We ran r2SCAN on the Ga-Si pair (Ga_Hf–Si_Hf) in HZO (space group Pc) (polar orthorhombic phase, Hf and Zr in alternate (001) planes, charge -1, C1 symmetry) and found that its mean distance from Si to 4 O neighbours (for the defect's Si) is 1.660 Å and its net spin moment is 0 μB.
When the Si-vacancy pair (Si_Zr–V_O) in monoclinic zirconia (space group P21/c) (charge +2, at a 4-fold site of O and a 3-fold site of O, C1 symmetry) is calculated with HSE06 at r²SCAN's lattice, the mean distance from Si to 4 O neighbours (for the defect's Si) is 1.676 Å.
We ran HSE06 at r²SCAN's lattice on the Si-Zn pair (Si_Ga–Zn_Ga) in β-gallium oxide (charge +1, at a 4-fold site of Ga, C1 symmetry) and found that its mean distance from Si to 4 O neighbours (for the defect's Si) is 1.647 Å.